{"compound": "hydroxylated monoclinic ZrO2(-111) surface (4.5 bridging OH/nm²)", "system": "Zr atom (in C6H18N3Zr; bonded to 3 N, and to 2 O of the surface) of the adsorbed product of the step O-H* + Zr(NMe2)4 → O-Zr(NMe2)3* + HNMe2, coverage 0.75 × 10¹⁴ cm⁻²", "method": "r²SCAN ΔSCF on r²SCAN+rVV10 geometries", "remark": "its lab check passed, but had no case like this; the product may have lower forms; less sure for a transition metal in a compound", "Zr 3d5/2 BE shift from the substrate signal [eV]": -0.85, "ΔBE_initial(Zr 3d5/2) vs. substrate peak [eV]": -0.84, "final-state contribution to the Zr 3d5/2 core-level shift relative to the substrate peak [eV]": -0.01}